{"compound": "LaMnAl", "space_group": "Amm2, orthorhombic", "method": "r2SCAN meta-GGA", "magnetic moment per atom [μ_B/atom]": 0.34}
{"compound": "Hf3Te2S2Br4", "space_group": "P2/m", "method": "r²SCAN+rVV10", "magnetic moment per atom [μ_B/atom]": 0.00}
{"compound": "TlCl3", "space_group": "C2/m", "method": "r²SCAN+rVV10", "magnetic moment per atom [μ_B/atom]": 0.00}
{"compound": "CsThBrCl4", "space_group": "P21/c, monoclinic", "method": "r²SCAN+rVV10", "magnetic moment per atom [μ_B/atom]": 0.00}